InGaZnO4 (R3m) with Sr on 6.25% of the Zn sites (7.7×10²⁰ cm⁻³), crystal with Ga and Zn in separate layers, periodic array of neutral dopants, at the undoped r2SCAN lattice, site symmetry m | DFT-r2SCAN (remark: not checked against measurements) | mean Sr nearest-neighbour bond length 2.302 Å | shortest bond length around Sr 2.254 Å | longest Sr nearest-neighbor bond length 2.318 Å | magnitude of the Sr off-centring from the lattice site 0.05 Å | average nearest-neighbor distance of the replaced atom in the undoped crystal 1.987 Å | average relative change in lattice parameter for an unconstrained cell 0.360 %